DFT results

CuNiRh4S8 (F-43m); PBE; energy of mixing from CuRh2S4 and NiRh2S4 in the Fd-3m structure 6.347 meV/atom